DFT results

compound & space group & case & functional & remark & result \\
\hline
monoclinic zirconium oxide & - & substitutional W on the Zr site (W(Zr)), charge +1, spin 1/2, about C1 symmetry, nucleus: W with 7 O at 1.91 to 2.24 Å, part of the defect and with the most spin & HSE06 & transition-metal guests' couplings missed their lab check; the orbital term is left out, and may be large; the isotropic part lacks core polarization; in a test radical the isotropic part was over 25% off the all-electron value & axial ¹⁸³W hyperfine coupling b (A∥ = a + 2b) 36.0 MHz \\
gallium(III) nitride & - & P-Ca pair (P(N)–Ca(Ga)), charge 0, spin 1/2, about C3v symmetry, nucleus: Ga with 4 N at 1.96 to 1.97 Å, 3.06 Å from the atom with the most spin & r²SCAN on HSE06 geometries & the isotropic part lacks core polarization; in a test radical the isotropic part was over 25% off the all-electron value & isotropic ⁶⁹Ga hyperfine coupling a -10.9 MHz; axial ⁶⁹Ga hyperfine coupling b (A∥ = a + 2b) 0.17 MHz \\
bixbyite In2O3 & Ia-3 & Si on In's site next to a vacancy of In, charge -2, C1 symmetry, local vibrational mode: the 2nd highest of 4 & PBEsol at r²SCAN's lattice & its lab check passed, but had no case like this & harmonic wavenumber 810 cm-1 \\
bare Si0.5Ge0.5(100), with buckled dimers (p(2×2)) & - & N atom (in H6NSi2; bonded to 2 Si, and to Si of the surface) of reacted trisilylamine (split into SiH3 (on Ge) and H6NSi2 (on Si)), coverage 0.82 per nm² & r²SCAN on r²SCAN+rVV10 geometries & one random arrangement of the alloy; other products may be lower & Bader charge of N (ground state) -2.31 e; Bader charge of N (with the core hole, counting its charge) -1.75 e; adsorbate's gain of Bader electrons with the core hole (which overstates the charge transfer) 0.18 \\
amorphous SiO2 with 1.4 free OH per nm² & - & etch step (*O)2SiF2 + HF(g) + NH3(g) → (*O)SiF3 + *OH + NH3(g) (HF breaking the Si-O back bond, with NH3 as the proton's relay; once the site has reacted with 1 HF), at the Si that starts bonded to F at 1.58, F at 1.58, O at 1.59 and O at 1.60 Å, whose 1.60 Å bond breaks, 1.45 nm² cell & r²SCAN+rVV10 & not checked against measurements; a better way to the gas may need less; one patch of a glass that a learned potential made; one site of one small amorphous model; the surface is metastable, as it has a lower form & desorption energy of the gaseous product 0.70 eV \\
zircon-type ZrSiO4 & - & N-Al pair (N(O)–Al(Si)), charge +3, spin 1/2, about C1 symmetry, nucleus: Zr with 8 O at 2.02 to 2.44 Å, 3.31 Å from the atom with the most spin & r²SCAN on HSE06 geometries & - & quadrupole coupling eQVzz/h of ⁹¹Zr -36.2 MHz; net spin on the atom (in its Voronoi cell) 0.018 electrons \\
amorphous Ga-Zn-O with Ga:Zn = 5:1 & - & Ga atom (neighbours O at 1.79, 1.79 and 1.83 Å; nearest metal Ga at 2.73 Å; 1.98 Å from the defect) at an O vacancy with one H 2.2 Å away (charge 0; as H on metal; the missing O was bonded to 2 Ga and 1 Zn; the metals nearest to the vacant site are Ga at 1.8 Å, Ga at 2.0 Å, Zn at 2.4 Å, Ga at 3.1 Å and Ga at 3.1 Å) & LAK on r²SCAN geometries & a learned potential made the glass; this form is never the stable one in HSE06 & net s spin on the atom (in its PAW sphere) 0.028 electrons; net p spin on the atom (in its PAW sphere) 0.076 electrons; net d spin on the atom (in its PAW sphere) 0.020 electrons \\
hydroxylated monoclinic HfO2(-111), with 2.3 terminal OH and 2.3 bridging OH per nm² & - & reaction OH* + tBuOH → OtBu* + H2O (surface group's replacement), 1.31 nm² cell & RPBE//r²SCAN+rVV10 & not checked against measurements & adsorption energy before reaction (negative if bound) -0.19 eV; reaction energy (from the separated reactants to the separated products) 0.31 eV; reaction energy (from the separated reactants to the separated products, at the best site found) 0.36 eV; reaction energy (from the separated reactants to the adsorbed products, before desorption) 0.22 eV; desorption energy of the gaseous product 0.09 eV \\
magnesia & - & substitutional Pd on the Mg site (Pd(Mg)), charge state +2 & r²SCAN + T-matrix & not checked against measurements; the defect's scattering is probably a little low; a charged defect's resonance can depend on the cell's size & lowest resonant phonon-scattering frequency (sharp or broad, from the scattering phase shifts) 11 THz \\
amorphous In-Ga-Zn oxide (In:Ga:Zn = 1:1:4) & - & O atom (bonded to 4 Zn; 3.97 Å from the defect) at an O vacancy with one H 3.6 Å away (charge -1; as H on metal; the missing O was bonded to 2 In and 2 Zn; the metals nearest to the vacant site are In at 1.8 Å, In at 2.1 Å, Zn at 2.3 Å, Zn at 2.4 Å and In at 3.5 Å) & LAK on r²SCAN geometries & such values missed their lab check; a learned potential made the glass; it may ionize in a larger cell; metals trap two of the electrons, and in HSE06 such forms are almost never as stable as charge +1 & quadrupole coupling C_Q of ¹⁷O 1.99 MHz \\
(0001)-oriented β-Si3N4 with 6.0 NH2 and 6.0 NH surface species per nm² & - & band of the symmetric N-H stretch of NH2 bonded to Si (one mode per cell) at the reacting site after the step N-HfCl(NH2)2* + NH3 → N-Hf(NH2)3* + HCl (earlier: HfCl4 binds at N-H and loses Cl as HCl, then NH3 replaces the grafted group's Cl with NH2, releasing HCl (twice)), computational cell 1.5 nm² in area & rev-vdW-DF2 & such values missed their lab check in r2SCAN+rVV10; the product may have lower forms & harmonic wavenumber 3366 cm-1 \\
the reaction Ta(CH3O)4(NH2)* → Ta(CH3OH)(CH3O)3(NH)* on N-terminated ε-TaN(10-11) & - & - & harmonic transition-state theory on rev-vdW-DF2 & this method missed its lab check on barriers & log10 of the backward rate constant in s⁻¹ (300 °C) 6.6 \\
cubic iridium & Fm-3m & kink in the B step (close-packed, with a triangular microfacet) on the (111) surface, from the unreconstructed (13 15 7) vicinal surface, kink spacing 9.5 Å, terrace width 7.8 Å & LDA on rescaled PBEsol geometries & the same calculation in r2SCAN+rVV10 missed its lab check; not converged with the slab's thickness or the k-mesh & mean distance between thermal kinks (estimated at 200 °C for independent kinks) 1100 nm \\
hexagonal moly disilicide & P6222 & C40 phase, under uniaxial tensile stress along [2-1-10] & r²SCAN & treated as a metal, though r2SCAN gives it a small gap & strain energy (at 1% tensile strain) 1.6 meV/atom; strain energy (at 2.5% tensile strain) 9.7 meV/atom; strain energy (at 5% tensile strain) 36.3 meV/atom; strain energy (at 7.5% tensile strain) 75.9 meV/atom; strain energy (at 10% tensile strain) 125.7 meV/atom; strain energy (at 12.5% tensile strain) 182.6 meV/atom \\
low-density a-InGaZnO4 model with ρ = 5.24 g·cm⁻³ & - & Ga atom (bonded to 4 O; 3.74 Å from the defect) at interstitial H (charge -1; as a hydroxyl; nearest metals Zn at 2.6 Å, In at 2.7 Å, Ga at 3.4 Å, Ga at 3.5 Å and Zn at 3.6 Å) & r²SCAN & such values missed their lab check; a learned potential made the glass; metals trap two of the electrons, and in HSE06 such forms are almost never as stable as charge +1; includes a lasting rearrangement of the glass; the sign means little, as η is near 1 & quadrupole coupling C_Q of ⁷¹Ga 14.3 MHz; field-gradient asymmetry η 0.94 \\
C & Fd-3m & Al on C's site next to S on C's site, charge 0, spin 1/2, about Cs symmetry, nucleus: S with 3 C at 1.71 to 1.72 Å and 1 Al at 2.01 Å, part of the defect and with the most spin & HSE06 & the isotropic part lacks core polarization & isotropic ³³S hyperfine coupling a 257 MHz; axial ³³S hyperfine coupling b (A∥ = a + 2b) 18.9 MHz \\